## AuCu3-type In3U, Al on the In site, 1-in-24 replacement
r²SCAN results
density of states within about 0.4 eV of the Fermi level: 0.484 states/eV per atom
net spin moment of the cell: 0.000 μB

## AgCa2TeO6 in P1, F on the O site (site 4 of 6), 1-in-18 replacement
GGA-PBEsol results
density of states within about 0.4 eV of the Fermi level: 0.308 states/eV per atom

## ScMg7 in Fm-3m
r2SCAN+SOC results
density of states within about 0.4 eV of the Fermi level: 0.684 states/eV per atom

## Sn5Cu2AgAu4 in P3m1, Pt on the Au site (site 2 of 4), 1-in-12 replacement
LDA results
density of states within about 0.4 eV of the Fermi level: 0.382 states/eV per atom